DFT-PBE predicts that ZrVN2 (zirconium vanadium nitride) in P4/mmm (uniaxial [110] strain of +2.25%, laterally clamped) has a magnetic moment of 0.31 μB/atom.

DFT-PBEsol gives MgZnSe2 (magnesium zinc selenide) in R3m (at p = 6 GPa) a volume of 22.2 Å³/atom.

DFT-PBE gives W2MoSi6 (tungsten molybdenum silicide) in C222 (uniaxial [001] strain of +0.5%) a volume of 13.6 Å³/atom.

PET-OMAD-S (machine-learned potential) predicts that Pb2SnNb3O9 (lead tin niobium oxide) in P-3m1 (biaxial ε_∥ = +1.6%, (0001) plane) has a volume of 13.3 Å³/atom.

DFT-r2SCAN gives Cd5ZnO6 (cadmium zinc oxide) in P-3m1 a lattice constant a of 3.282 Å, a lattice constant c of 16.19 Å, a density of 7.953 g/cm³, a mean distance to the nearest neighbour of 2.313 Å, a shortest distance from Zn to its first shell of neighbours of 2.207 Å and a longest distance from Zn to its first shell of neighbours of 2.207 Å.

DFT (LDA) gives intermetallic CoNi2Cu in I-4m2 (remark: doubtful: it includes the strain energy of another functional's geometry) a formation energy of 0.08 eV/atom.

PET-MAD-S 1.6 (machine-learned potential) gives ZnHgTe2 (zinc mercury telluride) in P-4m2 (biaxial ε_∥ = +1%, (001) plane) a volume of 32.0 Å³/atom.

DFT-PBE predicts that rutile hafnium(IV) oxide in P4_2/mnm has an energy relative to the C2/m structure of -20.45 meV/atom.

DFT-PBEsol predicts that W3MoSi8 (tungsten molybdenum silicide) in P2/m (under biaxial strain of -3.6% in the (010) plane, other dimensions fixed) has a density of states within about 0.4 eV of the Fermi level of 0.094 states/eV per atom, an energy relative to the unstrained cell of 75.24 meV/atom and a mean in-plane stress, positive in tension of -27.66 GPa.

DFT (LDA) gives SnSi3Ge4 in Cm (remark: doubtful: the gap is so narrow that the bands may be crossed or inverted) a calculated smallest direct gap of 0.209 eV.

RPBE predicts that a two-dimensional crystal of molybdenum(IV) telluride has an ionization potential of 4.79 eV.

DFT-PBE predicts that MgHgSeTe in Pmm2 has a density of 5.597 g/cm³, a mean distance to the nearest neighbour of 2.699 Å, a lattice constant a of 4.517 Å, a lattice constant b of 4.522 Å, a lattice constant c of 6.267 Å and a mean distance from the Mg site to its 4 nearest neighbours of 2.711 Å.